{"formula": "Ra2ZrSnO6", "sg": "Fm-3m", "case": "Rb substituting for Ra, 1 in 8", "xc": "GGA-PBEsol", "energy of substitution [eV]": 4.21}
{"formula": "rhombohedral Rb3NbSe3Te", "sg": "R3m, #160", "case": "neutral niobium vacancy, 32-atom cell", "xc": "HSE", "calculated largest E_g near the Fermi energy [eV]": 1.155, "calculated E_LUMO − E_HOMO [eV]": 1.155, "M_tot per cell [μB]": 1, "largest on-site spin moment [μB]": 0.369}
{"formula": "trigonal AgAuPdSn(11-20)", "sg": "P3m1, #156", "case": "7.7 Å film", "xc": "r²SCAN", "average nearest-neighbor distance ⟨d_NN⟩ [Å]": 2.682, "z_max − z_min of the slab's atomic positions [Å]": 6.938, "minimum atomic pair distance r_min [Å]": 2.603}
{"formula": "tetragonal Pb2TiSnO6", "sg": "P4/mmm, #123", "xc": "PBEsol+U", "elastic constant C44 [GPa]": 86.25, "Poisson's ratio from the Hill-averaged bulk and shear moduli": 0.280, "aggregate compressional wave velocity V_P [km s⁻¹]": 5.856, "polycrystalline transverse sound velocity [km s⁻¹]": 3.240, "Debye characteristic temperature from elastic data [K]": 458.3}
{"formula": "monoclinic TiVS3(1 0 0)", "sg": "P21/m, #11", "case": "11.4 Å film", "xc": "r²SCAN", "remark": "doubtful", "magnetization M [Bohr magnetons per atom]": 0.21}
{"formula": "rhombohedral Ba3NiO4", "sg": "R-3c, #167", "case": "silicon on the oxygen site (next to 1 Ni), 12.5% Si", "xc": "HSE", "calculated largest E_g near the Fermi energy [eV]": 0.986, "calculated E_LUMO − E_HOMO [eV]": 0.986, "M_tot per cell [μB]": 4, "largest on-site spin moment [μB]": 1.530}
{"formula": "monoclinic LiTbCu2P2", "sg": "C2/m, #12", "case": "magnesium on the lithium site, 1 in 4", "xc": "GGA-PBEsol", "density of states within about 0.4 eV of the Fermi energy [states/eV per atom]": 1.049, "spin polarization near the Fermi level [%]": -88.92, "M_tot per cell [μB]": 23.32, "largest on-site spin moment [μB]": 5.796}
{"formula": "Sc3CoAl3Sn2", "sg": "P31m", "xc": "MS-PBEl", "density of states within about 0.4 eV of the Fermi energy [states/eV per atom]": 0.425}